First-principles data

Crystal & System & Method & Result \\
\hline
second transition state in the aqueous cleavage of the Al-N bond of Al(NH2)2(NH3)-NHAl(NH2)2(NH3) (a cluster model of AlN) by H2O2 (keeping its O-O bond) & 3 further explicit waters, etchant at 1 mol/L, a path on which the metal first binds the new group; at this point: Al-N breaks & B3LYP-D4/C-PCM & length of the Al–N bond to the leaving group 2.925 angstrom; imaginary frequency magnitude 161 cm-1 \\
AlCl2(H2O)–NH2 in aqueous solution & before reaction begins at the bond denoted by the dash & B3LYP-D4/C-PCM & length of the Al–N bond to the leaving group 1.938 angstrom \\
reactant complex of the gas-phase ligand exchange W((CH3)3CN)2(N(CH3)2)2 + AlH3 → WH((CH3)3CN)2(N(CH3)2) + AlH2(N(CH3)2) & singlet & ωB97X-D3(BJ) & Al–N distance (bond formed in the reaction) 3.58 angstrom; Al-N Mayer bond order (bond formed by the reaction) 0.00 \\